Simulation summary

cubic VCoSi [F-43m] by r²SCAN → formation energy per atom -0.5 eV/atom
trigonal Pt2CuAl2 [P3m1], Li substituting for Pt (LiPt) (next to 5 Al, 3 Cu and 3 Pt), 1 in 12 by PBEsol (remark: doubtful) → substitution energy E_sub 1.1 eV
tetragonal CoAgCu (110) [I4mm], 3.7 Å film by EAM (force field) → surface energy γ 1.4 J m-2
tetragonal TlBiF4 [P-42_1m] by SevenNet-0 (machine-learned potential) → formation energy per atom -2.2 eV/atom